Simulation summary

Compound	Symmetry	Case	Functional	Remark	Result
bixbyite In2O3	Ia-3	Mg on In's site next to Zr on In's site, in its lowest form at each charge	HSE06	not checked against measurements	relaxation volume (charge 0) -5.4 Å³; slope of the formation energy with tensile biaxial strain in the (001) plane (charge 0, minimum over orientations) 52 meV/%; slope of the formation energy with tensile biaxial strain in the (001) plane (charge 0, maximum over orientations) 64 meV/%; slope of the formation energy with tensile strain under uniaxial stress along [110] (charge 0, minimum over orientations) 13 meV/%; slope of the formation energy with tensile strain under uniaxial stress along [110] (charge 0, maximum over orientations) 25 meV/%
wurtzite AlN	P63mc	Si on Al's site next to Zr on Al's site, in its lowest form at each charge	DD-r²SCAN	the pair may not be bound; not checked against measurements	relaxation volume (charge +2, Fermi level at the valence band top) 5.4 Å³; relaxation volume (charge +2, Fermi level at the conduction band bottom) 19.5 Å³; slope of the formation energy with tensile biaxial strain in the (001) plane (charge +2, Fermi level at the valence band top) 22 meV/%; slope of the formation energy with tensile strain under uniaxial stress along [100] (charge +2, Fermi level at the valence band top, minimum over orientations) -10 meV/%; slope of the formation energy with tensile strain under uniaxial stress along [100] (charge +2, Fermi level at the valence band top, maximum over orientations) 18 meV/%
zinc-blende silicon carbide	-	Al dopant on a Si site paired with a B dopant on a C site, most stable geometry for each charge state	DD-r²SCAN	the pair may not be bound; not checked against measurements	relaxation volume (charge -2, Fermi level at the valence band top) 9.3 Å³; relaxation volume (charge -2, Fermi level at the conduction band bottom) 9.9 Å³; slope of the formation energy with tensile biaxial strain in the (001) plane (charge -2, Fermi level at the valence band top) -184 meV/%; slope of the formation energy with tensile strain under uniaxial stress along [110] (charge -2, Fermi level at the valence band top, minimum over orientations) -101 meV/%; slope of the formation energy with tensile strain under uniaxial stress along [110] (charge -2, Fermi level at the valence band top, maximum over orientations) -94 meV/%
wurtzite beryllium oxide	-	B dopant on a Be site paired with the H interstitial, most stable geometry for each charge state	HSE06	not checked against measurements	relaxation volume (charge 0) 4.2 Å³; slope of the formation energy with tensile biaxial strain in the (001) plane (charge 0) -108 meV/%; slope of the formation energy with tensile strain under uniaxial stress along [100] (charge 0, minimum over orientations) -64 meV/%; slope of the formation energy with tensile strain under uniaxial stress along [100] (charge 0, maximum over orientations) 6 meV/%
GaN (gallium nitride)	-	Sc dopant on a Ga site paired with a Ga vacancy, most stable geometry for each charge state	HSE06	not checked against measurements	relaxation volume (charge -1, Fermi level at the valence band top) 8.4 Å³; relaxation volume (charge -1, Fermi level at the conduction band bottom) 2.3 Å³; slope of the formation energy with tensile biaxial strain in the (001) plane (charge -1, Fermi level at the valence band top) -199 meV/%; slope of the formation energy with tensile strain under uniaxial stress along [100] (charge -1, Fermi level at the valence band top, minimum over orientations) -69 meV/%; slope of the formation energy with tensile strain under uniaxial stress along [100] (charge -1, Fermi level at the valence band top, maximum over orientations) -66 meV/%
monoclinic HfO2	P21/c	F on O's site next to Sr on Hf's site, in its lowest form at each charge	DD-r²SCAN	not checked against measurements	relaxation volume (charge -1, Fermi level at the valence band top) 13.7 Å³; relaxation volume (charge -1, Fermi level at the conduction band bottom) 12.4 Å³; slope of the formation energy with tensile biaxial strain in the (001) plane (charge -1, Fermi level at the valence band top) -253 meV/%; slope of the formation energy with tensile strain under uniaxial stress along [100] (charge -1, Fermi level at the valence band top) -130 meV/%
diamond cubic Si	Fd-3m	C on Si's site next to Te on Si's site, in its lowest form at each charge	DD-r²SCAN	-	relaxation volume (charge +1, Fermi level at the valence band top) -5.4 Å³; relaxation volume (charge +1, Fermi level at the conduction band bottom) -8.1 Å³; slope of the formation energy with tensile biaxial strain in the (001) plane (charge +1, Fermi level at the valence band top) 42 meV/%; slope of the formation energy with tensile strain under uniaxial stress along [110] (charge +1, Fermi level at the valence band top, minimum over orientations) -38 meV/%; slope of the formation energy with tensile strain under uniaxial stress along [110] (charge +1, Fermi level at the valence band top, maximum over orientations) 77 meV/%
alpha-quartz silica	-	F dopant on an O site paired with a Mg dopant on a Si site, most stable geometry for each charge state	HSE06	not checked against measurements	relaxation volume (charge 0) 17.9 Å³
cubic scandium oxide	-	Al dopant on a Sc site paired with an O vacancy, most stable geometry for each charge state	DD-r²SCAN	not checked against measurements	relaxation volume (charge +1, Fermi level at the valence band top) -7.3 Å³; relaxation volume (charge +1, Fermi level at the conduction band bottom) -6.0 Å³
zinc-blende CdTe	F-43m	interstitial F, in the lowest form on its migration path	HSE06	not checked against measurements	relaxation volume (charge -1, Fermi level at the valence band top) -1.4 Å³; relaxation volume (charge -1, Fermi level at the conduction band bottom) -15.2 Å³
diamond (carbon)	-	substitutional Be impurity paired with a substitutional N impurity, most stable geometry for each charge state	r²SCAN	-	relaxation volume (charge 0) 3.3 Å³; slope of the formation energy with tensile biaxial strain in the (001) plane (charge 0, minimum over orientations) -211 meV/%; slope of the formation energy with tensile biaxial strain in the (001) plane (charge 0, maximum over orientations) -142 meV/%; slope of the formation energy with tensile strain under uniaxial stress along [110] (charge 0, minimum over orientations) -118 meV/%; slope of the formation energy with tensile strain under uniaxial stress along [110] (charge 0, maximum over orientations) -48 meV/%
MgO (magnesium oxide)	-	F dopant on an O site paired with a Li dopant on a Mg site, most stable geometry for each charge state	r²SCAN	not checked against measurements	relaxation volume (charge 0) 0.1 Å³; slope of the formation energy with tensile biaxial strain in the (001) plane (charge 0, minimum over orientations) -9 meV/%; slope of the formation energy with tensile biaxial strain in the (001) plane (charge 0, maximum over orientations) 3 meV/%; slope of the formation energy with tensile strain under uniaxial stress along [110] (charge 0, minimum over orientations) -4 meV/%; slope of the formation energy with tensile strain under uniaxial stress along [110] (charge 0, maximum over orientations) 1 meV/%
corundum (alumina)	-	Ca dopant on an Al site paired with a Ge dopant on an Al site, most stable geometry for each charge state	r²SCAN	not checked against measurements	relaxation volume (charge 0) 13.0 Å³; slope of the formation energy with tensile biaxial strain in the (001) plane (charge 0) -412 meV/%; slope of the formation energy with tensile strain under uniaxial stress along [100] (charge 0) -145 meV/%
Al6Re	Cmcm	interstitial O next to a vacancy of Al, vacancy on the 8f Al site	r²SCAN	only metastable, as the same atoms are lower as a pair	relaxation volume (224-site supercell) 3.5 Å³; distance from the defect atom to the nearest Al atom 1.75 Å; distance from the O defect atom to the center of the vacant site 1.79 Å
ZnSe (zinc selenide)	-	Au dopant on a Zn site, most stable geometry for each charge state	HSE06	not checked against measurements	relaxation volume (charge 0) 5.3 Å³; slope of the formation energy with tensile biaxial strain in the (001) plane (charge 0, minimum over orientations) -75 meV/%; slope of the formation energy with tensile biaxial strain in the (001) plane (charge 0, maximum over orientations) 11 meV/%; slope of the formation energy with tensile strain under uniaxial stress along [110] (charge 0, minimum over orientations) -38 meV/%; slope of the formation energy with tensile strain under uniaxial stress along [110] (charge 0, maximum over orientations) 6 meV/%
Si₂N₂O (disilicon dinitride oxide)	#36	Co interstitial, in the lowest-energy configuration along its migration path	r²SCAN	a rival form or path lies close; not checked against measurements	relaxation volume (charge 0) -3.1 Å³